half-Heusler NbFeBi (F-43m) by r²SCAN → formation energy per atom 0.16 eV/atom
Fe<sub>5</sub>Rh intermetallic (C2/m) by GGA-PBEsol → formation energy per atom 0.02 eV/atom
SrAs2Se2S2 (P1) by r²SCAN → formation energy per atom -0.77 eV/atom
Pt<sub>3</sub>S<sub>2</sub>Se<sub>4</sub> (Cm) by r²SCAN+D3(BJ) → formation energy per atom -0.46 eV/atom
ordered Mo<sub>0.75</sub>W<sub>0.25</sub>O<sub>3</sub> (Cm) by GGA-PBEsol → formation energy per atom -2.03 eV/atom
Ni<sub>4</sub>ScSr<sub>2</sub>YZn<sub>2</sub> (C222) by AM05 → formation energy per atom -0.14 eV/atom
Mg3Zn3Se5Te (P3m1) by AM05 (remark: doubtful: it includes the strain energy of another functional's geometry) → formation energy per atom -0.87 eV/atom
HfOPb<sub>2</sub>S<sub>3</sub> (Immm) by HSE → formation energy per atom -1.33 eV/atom
BiIn<sub>2</sub>Sb<sub>3</sub>Te<sub>2</sub> (P1) by PET-OMat-S (machine-learned potential) → formation energy per atom -0.11 eV/atom
GaO<sub>8</sub>P<sub>2</sub>Rb<sub>3</sub> (C2/m) by r²SCAN+D4 (remark: doubtful: it includes the strain energy of another functional's geometry) → formation energy per atom -2.43 eV/atom
lead cadmium tin selenide PbCdSn<sub>2</sub>Se<sub>4</sub> (C2/m) by GGA-PBEsol → formation energy per atom -0.46 eV/atom
calcium lanthanum phosphide Ca<sub>2</sub>LaP<sub>2</sub> (R-3m) by HSE06+D3(BJ) → formation energy per atom -1.26 eV/atom
gallium aluminum selenide GaAlSe<sub>3</sub> (Cmc2<sub>1</sub>) by rVV10 → formation energy per atom -0.67 eV/atom
Mg4SiGeO8 (I-4) by GGA-PBEsol → formation energy per atom -2.58 eV/atom
In<sub>2</sub>PtAg intermetallic (P4/mmm) by LAK (remark: doubtful: it includes the strain energy of another functional's geometry) → formation energy per atom -0.17 eV/atom
Ga<sub>5</sub>N<sub>4</sub>P (Imm2) by optB86b-vdW (remark: doubtful: it includes the strain energy of another functional's geometry) → formation energy per atom -0.46 eV/atom